crystal  symmetry  case  theory  remark  result
rutile-type ruthenium dioxide  -  chromium dissolved at low concentration  r²SCAN  it replaces Ru; with a chemical potential of -1.38 eV for the replaced atom  impurity solution energy relative to its pure element -4.25 eV
delafossite silver indium oxide  R-3m  F_O  HSE  -  (+/0) CTL above the VBM 1.56 eV; (+/0) CTL below the CBM 0.06 eV
BiMg2O2(PO4)  Cmcm  neutral O vacancy, site 8e at 0.17 0 0, O-rich  r²SCAN  -  defect formation enthalpy ΔH_f 4.58 eV
InxAl1−xAs (x = 0.378)  F-43m  randomly substituted solid solution  r2SCAN+rVV10  -  mean In–As NN distance 2.61 angstrom; mean Al–As NN distance 2.47 angstrom
ScI3  R-3  Zn on Sc's site, in the growth that favours it most  r2SCAN+rVV10 with HSE06 band edges  further charges may be stable  defect formation energy with E_F halfway between the VBM and CBM 1.38 eV
cubic ordered Ba0.25Sr0.75O  Pm-3m  (210) slab, Sr2O2-terminated, with BaSrO2 beneath, from the bulk band edges  r²SCAN  -  ionisation energy 3.23 eV
monoclinic zirconia  P21/c  (Ge_Zr–Ti_Zr) defect complex  HSE  -  μ_spin(q = +1) 1 Bohr magnetons; μ_spin(q = 0) 0 Bohr magnetons; μ_spin(q = -2) 0 Bohr magnetons; μ_spin(q = -3) 1 Bohr magnetons
corundum (alumina)  -  (Ga_Al–O_i) defect complex  HSE  some electrons of Ga_Al–O_i(-4) may be the host's own; Ga_Al–O_i(-4) may not be converged  (2−/4−) CTL above the VBM 7.58 eV; (2−/4−) CTL below the CBM 0.53 eV